Computed values

According to r2SCAN-D4/SMD//B3LYP-D4 with no outer waters and a literature proton hydration energy, the aqueous half-reaction [CuF3(H2O)]⁻ + e⁻ ⇌ [CuF3]²⁻ + H2O (remark: the same calculation in ωB97M-V/SMD missed its lab check; the method's mean absolute error on like measurements is 0.26 V) has an E° vs SHE of -0.78 V. At the r2SCAN+rVV10 level, the reaction BuSH → SBu* + H* (by S-H scission, opening one of the surface's Si-Si bonds; BuSH = butanethiol) on Si(100)-(2×1), with one NH2 and one H on each dimer, and every NH2 on the same side of the row (1.18 nm² cell) (remark: this method missed its lab check on barriers) shows an energy barrier with respect to the adsorbed state of 1.57 eV and a ΔE‡ relative to the separated reactants of 1.03 eV. According to PBEsol ΔSCF on r2SCAN+rVV10 geometries, a C atom (bonded to 3 H and Si; one of 4 alike) of intact adsorbed SiMe3(NHSiMe3) on bare cubic TaN(100), distorted (coverage 0.65 per nm²) (remark: not checked against measurements; the thin slab distorts; the surface is metastable, as it has a lower form; the slab is probably too thin, so it may be 0.4 eV off; at best metastable, as a reacted form is lower; the hole is probably overscreened in this small cell) has a core-level C 1s binding-energy shift (relative to C bonded to 3 H and Si in gaseous SiMe3(NHSiMe3), after adding the adsorbate-free surface's work function) of -0.43 eV. According to rev-vdW-DF2, Ir(CO)3/Ir(111) has a Bader charge on the adsorbate (net) of 0.02 e, a Δφ on adsorption at 1.03 nm² per adsorbate of 0.17 eV and a highest adsorbate normal-mode frequency (harmonic approximation) of 2043 cm-1.